First-principles data

## K2CdSnI6 (R3), +1% biaxial strain in the (0001) plane
MGGAC results
electron effective mass: 0.38 electron masses